Calculated properties

Crystal & Space group & Functional & Wavelength (dip in reflectance) [nm] & Reflectance (dip in reflectance) [%] \\
\hline
BiZn₂IrO₈ & Cmmm, no. 65 & DFT-r2SCAN & 500 & 30 \\
ZrIr₄Zn₂Ge & P4/mmm, no. 123 & DFT-r2SCAN & 530 & 47 \\
Hf2NiAu3Al2 & P3m1 & DFT-r2SCAN & 630 & 44 \\
SrPtSn₂ & Cmcm, no. 63 & DFT-r2SCAN & 620 & 42 \\
Sr₃Al₂Sn₃ & Cmcm, no. 63 & DFT-r2SCAN & 720 & 44 \\
Ta₃Rh₂Pt₃ & Immm, no. 71 & DFT-r2SCAN & 700 & 55 \\
Pt₂SnSb & P6̄m2, no. 187 & DFT-r2SCAN & 640 & 59 \\
Y₃Cu₃Al₈ & Immm, no. 71 & DFT-r2SCAN & 720 & 55 \\
Sc₆Mg₂CO & Fm3̄m, no. 225 & DFT-r2SCAN & 480 & 39 \\
SrPt₂B₂C & I4/mmm, no. 139 & DFT-r2SCAN & 430 & 43 \\
Ca₂ScPd₄Sn₃ & P4̄m2, no. 115 & DFT-r2SCAN & 520 & 46 \\
BaYPt₂Zn₂ & P3̄m1, no. 164 & DFT-r2SCAN & 400 & 39 \\
Y₄MgAg₂Zn & R3̄m, no. 166 & DFT-r2SCAN & 470 & 41 \\
La₃Zn₂Ge₄ & C2/m, no. 12 & DFT-r2SCAN & 460 & 42 \\
ScPd2Ga2Sn & P-3m1 & DFT-r2SCAN & 390 & 41 \\
MgNb₂Pd₉ & P4/mmm, no. 123 & DFT-r2SCAN & 460 & 59 \\